First-principles data

Formula, Space group, System, Theory, Remark, Result
first intermediate in the aqueous cleavage of the Si-O bond of Si(OH)2F-OSi(OH)3 (a cluster model of SiO2) by water (helped by NH4⁺), -, "3 further explicit waters, etchant at 1 mol/L, associative path; at this point: adduct", ωB97M-V/SMD//B3LYP-D4, -, Wiberg bond order (WBO) of the silicon–oxygen bond to the leaving group 0.69; IAO atomic charge at the Si centre 1.94 e; partial charge on the leaving oxygen from intrinsic atomic orbital analysis -1.02 e
monoclinic hafnium oxide, P21/c, "F dopant on an O site neighboring the F interstitial (F_O–F_i), ground-state configuration in each charge state", r2SCAN, the supercell may bias an open shell's anisotropy; not checked against measurements, "lowest diagonal component of the elastic dipole tensor in its principal axes, for charge state -1 and a Fermi level at the valence band edge (positive if it swells the crystal) 1.2 eV; middle of the three eigenvalues of the elastic dipole P, charge state q = -1, Fermi level pinned at the VBM, P > 0 for expansion 3.9 eV; maximum eigenvalue of the elastic dipole tensor P_ij for q = -1 and E_F = E_VBM (positive = expansive) 7.8 eV"
Fe-doped tetragonal (P42/nmc) Hf0.5Zr0.5O2 with Fe on 18.8% of cation sites and compensating vacancies on 4.69% of O sites, -, "stress-free, Hf13Zr13Fe6O61 SQS supercell, one configuration", r2SCAN+rVV10, "not checked against measurements; the tetragonal cell is distorted, and is tetragonal only on average", average high-frequency dielectric constant ε_∞ 5.12
diamond cubic silicon, -, "W interstitial (W_i), charge +1, spin 1/2, about C3v symmetry, nucleus: Si with 4 Si at 2.36 to 2.47 Å and 1 W at 2.73 Å, 2.73 Å from the atom with the most spin, mean of 3 alike", DD-PBE0 on HSE06 geometries, sensitive to the k-mesh; the isotropic part lacks core polarization, ²⁹Si Fermi contact term -6.81 MHz; ²⁹Si anisotropic hyperfine parameter b (with A∥ = a + 2b) -8.90 MHz
the Lu vacancy on Lu-terminated CrB-type LuSi(010), -, "ideal cut, lowest-energy termination", r2SCAN, not checked against measurements; uses lower magnetic states in which it wasn't relaxed; this ideal face wouldn't be stable in equilibrium, effective formation energy with chemical potentials set by the stoichiometric bulk crystal at 300 °C 0.45 eV
bare TiN (100) substrate, -, "C atom (bonded to O, and to Ti of the surface) of intact adsorbed CO, at a coverage of 0.86/nm²", r2SCAN ΔSCF on r2SCAN+rVV10 geometries, not checked against measurements, "C 1s XPS chemical shift referenced to C bonded to O in the free CO molecule after addition of the adsorbate-free surface's work function -7.95 eV; C 1s BE shift, initial-state part (adsorbate-free surface WF added, reference: C bonded to O in gas-phase CO) -0.86 eV; final-state effect on the C 1s core-electron binding energy shift from C bonded to O in gaseous CO, with energy scales aligned by adding the adsorbate-free surface's work function -7.09 eV"
water-solvated C3H7NO2S, -, "singlet, protonated at amine N and thiol S; ligand, in any protonation state: L-cysteinate", B3LYP-D4/C-PCM with 12 explicit outer waters, -, "mean number of hydrogen bonds accepted from the solute by outer-shell water molecules 2; average hydrogen-bond number ⟨N_HB⟩ (donor: outer waters, acceptor: solute) 4.3"
amorphous SiO2 with 4.1 F per nm², -, "reaction BuSH → SBu* + H* (by S-H scission, opening one of the surface's Si-O bonds; BuSH = butanethiol), 1.45 nm² cell", optB88-vdW//r2SCAN+rVV10, not checked against measurements; one patch of a glass that a learned potential made; the slab has a lower form, energy of the adsorbed products relative to the separated reactants -0.35 eV
bare Ru(0001), -, "reaction C3H8ClSi* + H2 → SiMe3Cl + H* at a full inhibitor layer of chlorotrimethylsilane (bound by SiMe3Cl → SiC3H8Cl* + ½ H2; 1.9 per nm²), 1.57 nm² cell, gas at 10 Pa", transition-state theory on rev-vdW-DF2//r2SCAN+rVV10, r2SCAN+rVV10 missed its lab check on layers' densities and losses; a barrierless path may exist; a higher saddle may lie on the way; some of the layer's molecules broke further as it was packed; the reference surface relaxed to a lower form; the surface rearranged as it relaxed, decadic logarithm of the reaction probability per incident molecule at 250 °C -5.8
unsupported (111) nanosheet comprising 5 cationic layers of orthorhombic Pbcn-Hf0.5Zr0.5O2, -, "indices defined for lattice constants 4.9, 5.7, 5.2 Å, hafnium and zirconium occupying alternate planes, double-sided adsorption with 2 H2O per side in a 48 Å² cell", r2SCAN+rVV10, not checked against measurements, total energy referenced to the bulk monoclinic (P21/c) crystal and isolated H2O molecules at T = 0 K 238.3 meV per cation; energy of the parent bulk crystal relative to the bulk monoclinic (P21/c) phase 131.9 meV per cation
the reaction MoO2(C2H4)F* → MoO2F* + C2H4* on Mo(110), -, -, rev-vdW-DF2, this method missed its lab check, barrier height from the adsorbed reactant to the transition state 0.53 eV
pentamolybdenum trisilicide (Mo5Si3), I4/mcm, "N substituting for Mo in an off-center position, Mo on Wyckoff site 16k", PBEsol, not checked against measurements, "relative formation energy of N (most stable site = 0) under extreme Mo-rich conditions, at which a native defect forms at no energy cost 2.09 eV; relative formation energy of N (most stable site = 0) under extreme Si-rich conditions, at which a native defect forms at no energy cost 0.91 eV; formation energy above that of the most favorable N site, for chemical potentials at the middle of their allowed range 1.33 eV"
P21/c monoclinic phase of ZrO2 with B dopants at 6.25% of cation sites and charge-neutralizing O vacancies at 1.56% of sites, -, "stress-free, Zr30B2O63 SQS supercell, one configuration", r2SCAN+rVV10, -, average clamped static dielectric constant 18.5; smallest principal component of the clamped static dielectric tensor 16.1; intermediate principal static dielectric constant at constant strain 19.2; greatest principal value of the static relative permittivity tensor at zero strain change 20.3
Mg_Ni in the outermost plane of δ-Ni2Si(100) (Ni termination), -, b < a < c setting, rev-vdW-DF2, "run without spin, though it may be magnetic", signed vertical distance of Mg above the clean slab's top atoms 0.56 Å; deviation of the magnesium atom from the regular lattice position 0.57 Å; d_min(Mg–Si) 2.65 Å; d_min(Mg–Ni) 2.73 Å; Mg Bader charge 1.34 e; largest atomic displacement in the host lattice 0.27 Å
IGZO (InGaZnO4), P2/m, "Al dopant on a Ga site neighboring a N dopant on an O site (Al_Ga–N_O), Ga and Zn ordered in rows, charge +2, spin 1/2, on the O site with 2 Ga and 2 Zn at a mean 1.99 Å, about Cs symmetry, nucleus: Ga with 5 O at 1.87 to 2.17 Å, 4.23 Å from the atom with the most spin, mean of 2 alike", HSE06, the isotropic part lacks core polarization, ⁶⁹Ga isotropic hyperfine coupling -2.31 MHz; anisotropic part (A∥ − a_iso)/2 of the ⁶⁹Ga hyperfine interaction 0.20 MHz
reaction BHCl(g) + e⁻ → BH⁺(g) + Cl(g) + 2e⁻, -, -, r2SCAN-D4//ωB97X-D3(BJ), not checked against measurements, thermodynamic energy threshold E_thr at 0 K 14.33 eV